r2SCAN+rVV10 run on single Co adatom on one layer of pseudomorphic Al on Ru(0001) (remark: not checked against measurements; functionals disagree on its spin; the added element's arrangement is assumed) finished: hopping barrier along the easiest diffusion direction = 0.254 eV
transition-state theory on HSE06-D3(BJ)//r2SCAN+rVV10 run on hydroxylated m-ZrO2(-111) surface (4.5 bridging OH/nm²), reaction O-H* + HfCp(NMe2)3 → O-Hf(C5H5)(NMe2)2* + HNMe2 (HfCp(NMe2)3 = (cyclopentadienyl)tris(dimethylamido)hafnium), supercell area 1.33 nm², p_gas = 10 Pa (remark: r2SCAN+rVV10 missed its lab check on sticking probabilities; a lower, reacted state exists; includes a rearrangement of the surface) finished: Arrhenius activation energy of the surface reaction starting from the adsorbed state at 250 °C = 0.01 eV, log10 of the surface reaction rate constant relative to the adsorbed state, k in s⁻¹, T = 250 °C = 13.0